S diffusion along the Σ9 (114)[1-10] symmetric tilt grain boundary in bcc Mo was studied in DFT-r2SCAN (remark: this method missed its lab check), where its migration barrier of the pair of substitutional S and a vacancy on Mo sites (along [1-10]) equals 1.06 eV, its migration barrier of the pair of substitutional S and a vacancy on Mo sites (along [22-1]) equals 1.86 eV and its migration barrier of the S interstitial or interstitialcy (along [1-10]) equals 1.32 eV.